Simulation summary

## CoSi2(111) (bare, Si-Co-Si termination), C atom (bonded to 2 H, N and C; one of 4 alike) of intact adsorbed Hf(NEtMe)4, surface coverage 0.91 nm⁻²
PBEsol ΔSCF on r2SCAN+rVV10 geometries results
remark: its lab check passed, but had no case like this; the hole is probably overscreened in this small cell; a charge-transfer final state, so the main line may lie higher
carbon 1s electron binding energy below the Fermi level after calibration against a single experimental peak: 286.32 eV